First-principles data

Within an independent-particle absorption spectrum (r2SCAN, shifted to G0W0's gap), Ba(NH2)2 (space group C2/m) (gap: G0W0, wavelength: 589, thickness: 500) is found to have a computed height of the onset of absorption above the band gap of 0.02 eV, a spread of the onset of absorption between polarisations of 1.24 eV, an absorption coefficient at 589 nm of 0.00 per μm, a limiting solar efficiency of a film 500 nm thick of 0.0 %, a refractive index at 589 nm of 1.65 and a birefringence at 589 nm of 0.094.
Within an independent-particle absorption spectrum (r2SCAN+U, shifted to HSE06's gap), KCuMn2O6 (space group C2/m) (gap: HSE06, wavelength: 589, thickness: 500) is found to have a computed height of the onset of absorption above the band gap of 0.15 eV, a spread of the onset of absorption between polarisations of 0.07 eV, an absorption coefficient at 589 nm of 0.00 per μm, a limiting solar efficiency of a film 500 nm thick of 4.0 %, a refractive index at 589 nm of 2.38 and a birefringence at 589 nm of 0.520.
Within an independent-particle absorption spectrum (r2SCAN+U, shifted to HSE06's gap), MnHfF6 (space group Pmn2_1) (gap: HSE06, wavelength: 589, thickness: 500) is found to have a computed height of the onset of absorption above the band gap of 0.09 eV, a spread of the onset of absorption between polarisations of 0.38 eV, an absorption coefficient at 589 nm of 0.00 per μm, a limiting solar efficiency of a film 500 nm thick of 0.0 % and a Abbe number of 82.9.
tetragonal CsPb2Br5 (gap: HSE06, wavelength: 589, thickness: 500) was studied in an independent-particle absorption spectrum (r2SCAN+rVV10, shifted to HSE06's gap), where its computed height of the onset of absorption above the band gap equals 0.32 eV and its spread of the onset of absorption between polarisations equals 0.18 eV.